We ran r2SCAN+rVV10 on a top Zr atom (originally bonded to 6 F) carrying 2 H (the surface has 2 F fewer) on β-ZrF₄(1̄11) surface (periodic surface cell, 1.80 nm² in area) and found that its net Bader charge on the Zr atom is 2.63 e, its total net charge on the ligands (Bader) is -0.97 e, its outward relaxation of the Zr atom is -0.13 angstrom, its shortest bond distance from the Zr atom to the surface is 2.03 angstrom and its remaining surface coordination of the Zr atom, ligands excluded is 3.

We ran r2SCAN+rVV10 on a top Zr atom (originally bonded to 6 F; already out on the surface, 6.4 Å from its lattice site) carrying 2 N2H4 on fluorinated (1̄11) facet of m-ZrO₂ carrying 18.0 F per square nanometre (restructured surface, 1.33 nm² supercell) (remark: includes a rearrangement of the surface; the surface has many rebuilt forms, and lower ones may exist; the surface is metastable, as it has a lower form) and found that its net Bader charge on the Zr atom is 2.71 e, its total net charge on the ligands (Bader) is 0.43 e, its outward relaxation of the Zr atom is -1.25 angstrom, its shortest bond distance from the Zr atom to the surface is 2.17 angstrom and its remaining surface coordination of the Zr atom, ligands excluded is 4.

When Zr_Ge in ordered GeSe₀.₂₅S₀.₇₅ (space group P1̄) (ordered alloy, Wyckoff position 2i with 2 S and 1 Se neighbors at an average distance of 2.48 Å) is calculated with r2SCAN+rVV10, the net atomic charge of Zr from Bader analysis, defect charge state +2 is 2.06 e and the net atomic charge of Zr from Bader analysis, defect charge state +1 is 1.83 e.